DFT results

Formula & Space group & Method & Hole effective mass m_h* in the (001) plane [m0] \\
\hline
Pt3IrO8 & P6_3mc, No. 186 & DFT (r2SCAN) & 2.4 \\